Relaxed structures from a DFT study of Au on Hf's site in HfZrO4 (Pc)

They can include metastable forms and reference structures, such as a clean host or a free molecule. Learned potentials proposed many of the starting structures, and made any amorphous part.

A periodic cell (AuHf23O96Zr24, charge -4, net moment 1 μB), relaxed in HSE06:
144
Lattice="-5.2731 -10.1022 5.0861 -5.25 5.0511 -10.1482 5.2808 -5.0511 -10.1641" pbc="T T T"
Zr -0.141 -1.13 -17.823
O -1.37 0.206 -16.487
O -1.375 -4.766 -16.422
O -0.68 -2.161 -15.914
Au -4.36 -8.258 -15.197
Hf 0.204 -3.882 -15.25
Hf -2.406 -1.176 -15.232
Hf -2.415 -6.205 -15.134
O -3.8 -0.147 -13.993
O -1.165 0.185 -13.976
O -3.846 -5.228 -13.906
O -1.22 -4.834 -13.922
O -4.518 -2.841 -13.46
O 0.703 -2.877 -13.422
O -1.946 -2.159 -13.379
O -1.977 -7.197 -13.277
Zr -2.829 -8.96 -12.663
O -4.632 -8.032 -12.748
Zr -0.17 -6.246 -12.689
Zr 2.503 -3.883 -12.689
Zr -0.14 -1.184 -12.713
Zr -2.792 1.196 -12.665
Zr -5.429 -6.225 -12.572
Zr -2.824 -3.859 -12.625
O 3.734 -5.031 -11.553
O -4.01 -10.348 -11.365
O -1.391 -9.924 -11.416
O 1.166 -5.217 -11.44
O -1.435 -4.861 -11.394
O -4.043 -0.192 -11.446
O -1.391 0.194 -11.429
O -4.069 -5.212 -11.346
O -5.966 -2.208 -11.136
O 1.923 -2.872 -10.874
O -0.717 -2.198 -10.894
O -0.678 -7.208 -10.815
O -3.398 -2.848 -10.786
O -3.325 2.141 -10.807
O -5.977 -7.181 -10.713
O -3.226 -7.995 -10.629
Hf -2.45 -11.29 -10.158
Hf -5.052 -8.912 -10.188
Hf 0.2 -8.925 -10.17
Hf 2.854 -6.215 -10.151
Hf 0.17 -3.882 -10.172
Hf -2.446 -1.161 -10.16
Hf -2.468 -6.21 -10.109
Hf -5.065 1.146 -10.095
Hf -5.229 -3.729 -9.999
O -6.863 -2.605 -8.962
O -3.826 -10.301 -8.873
O -1.184 -9.925 -8.894
O 1.389 -5.268 -8.92
O -1.199 -4.861 -8.881
O 3.945 -4.943 -8.852
O -3.771 -0.154 -8.944
O -1.157 0.156 -8.914
O -3.828 -5.197 -8.843
O -6.448 -5.005 -8.826
O -6.478 0.031 -8.832
O -1.918 -12.296 -8.376
O 3.366 -7.326 -8.366
O 0.723 -2.883 -8.371
O -1.919 -2.184 -8.355
O 0.697 -7.953 -8.335
O -4.583 -7.946 -8.297
O -7.221 -7.243 -8.273
O -1.932 -7.186 -8.268
O -4.596 2.131 -8.294
O -4.546 -2.87 -8.156
Zr 2.526 -3.909 -7.686
Zr -0.139 -11.305 -7.618
Zr -2.784 -8.923 -7.636
Zr 2.473 -8.95 -7.606
Zr -5.388 -6.261 -7.573
Zr -0.13 -6.234 -7.625
Zr -8.01 -3.871 -7.63
Zr -2.762 -3.864 -7.587
Zr -0.134 -1.192 -7.646
Zr -2.814 1.157 -7.631
Zr -5.69 -1.34 -7.425
O -7.629 -2.015 -6.844
O -9.074 -5.375 -6.472
O 1.257 -5.228 -6.37
O -4.074 -0.238 -6.379
O -1.412 0.175 -6.373
O -4.039 -10.294 -6.348
O 1.172 -10.229 -6.319
O -1.434 -9.85 -6.337
O -4 -5.255 -6.315
O -1.364 -4.855 -6.349
O -6.585 -4.713 -6.286
O -0.769 -12.225 -5.925
O -3.357 -7.9 -5.82
O 1.917 -7.885 -5.813
O -5.989 -7.209 -5.777
O -0.69 -7.21 -5.792
O 1.932 -2.864 -5.817
O -0.701 -2.184 -5.835
O -3.337 2.145 -5.779
O -3.282 -2.912 -5.722
O -5.78 -2.045 -5.347
Hf -2.41 -11.298 -5.082
Hf -5.08 -8.925 -5.094
Hf 0.164 -8.911 -5.073
Hf -7.738 -6.179 -5.068
Hf -2.443 -6.219 -5.105
Hf 0.208 -3.846 -5.096
Hf -2.455 -1.167 -5.087
Hf -5.037 -3.891 -4.995
O -1.188 0.193 -3.853
O -3.824 -10.273 -3.838
O -1.197 -9.913 -3.801
O -3.803 -5.227 -3.797
O -6.449 -4.902 -3.786
O -1.196 -4.847 -3.837
O -3.832 -0.189 -3.815
O -9.061 -5.39 -3.689
O -1.93 -7.234 -3.352
O -4.556 -7.919 -3.32
O 0.695 -2.846 -3.28
O -1.926 -2.185 -3.299
O -1.931 -12.256 -3.245
O -7.175 -7.282 -3.245
O -4.573 -2.928 -3.118
Zr -2.782 -8.916 -2.571
Zr -0.142 -6.205 -2.621
Zr -5.428 -6.264 -2.523
Zr -2.767 -3.834 -2.519
Zr -0.141 -1.123 -2.477
O -4.062 -10.283 -1.31
O -4.05 -5.235 -1.273
O -1.401 -4.856 -1.258
O -1.47 -9.91 -1.217
O -3.417 -7.867 -0.864
O -6.001 -7.244 -0.725
O -3.329 -2.876 -0.688
O -0.683 -2.217 -0.707
Hf -2.438 -6.25 -0.083
Hf -2.485 -11.304 0.036
Hf -5.088 -8.939 -0.032
O -3.86 -10.243 1.187
O -3.8 -5.257 1.246
O -4.501 -7.892 1.735
